Simulation summary

Q: What does HSE06 give for a substitutional Ta impurity at the Hf site in Ba3Hf2ZrO9 (P-3m1, trigonal) (substituted fraction x = 1/6) (remark: doubtful)?
A: The total spin magnetic moment of the cell is 0.250 μB and the largest local spin magnetic moment μ_spin is 0.099 μB.

Q: What does HSE06 give for the (100) surface of Cd2STe (Pmn21) (6.5 Å film)?
A: The calculated E_g^dir is 2.458 eV.

Task: estimate the r2SCAN result for a substitutional Mn impurity at the Pt site in L10 CoPt (25% Mn substitution).
Answer: DOS near E_F (about ±0.4 eV) 0.581 states/eV per atom, spin polarisation near the Fermi level -52.90 %, total spin magnetic moment of the cell 13.3 μB and largest local spin magnetic moment μ_spin 3.930 μB

Q: What does r2SCAN give for the (0 1 0) surface plane of titanium monosilicide (TiSi) (Cmcm, orthorhombic) (14.0 Å thick layer)?
A: The calculated bandgap energy is 0.0 eV.
Experiment gives bulk TiSi (Pnma) a band gap of 0 eV (metallic, no gap).

Q: What does HSE06 give for B-tantalum(V) oxide (C2/c, monoclinic)?
A: The formation energy per atom is -3.0 eV atom⁻¹.
In the lab, Ta2O5 (β, orthorhombic) shows a formation enthalpy of -2047.3 kJ/mol.

Task: estimate the r2SCAN result for a neutral Ta vacancy in TaMo4Si3 (C2/c) (32-atom cell).
Answer: DOS near E_F (about ±0.4 eV) 0.577 states/eV per atom

Q: What does TPSS give for a substitutional Lu impurity (12-fold site) in tungsten (W) (Pm-3n, cubic) (substituted fraction x = 1/32) (remark: doubtful: it includes the strain energy of another functional's geometry)?
A: The substitutional energy is 2.4 eV.

Q: What does PBEsol give for Mn substituting for Ir (site 3 of 3) in WIr2Co (Amm2) (1 in 16)?
A: The DOS near E_F (about ±0.4 eV) is 0.685 states/eV per atom, the spin polarisation near the Fermi level is 1.02 % and the largest local spin magnetic moment μ_spin is 0.393 μB.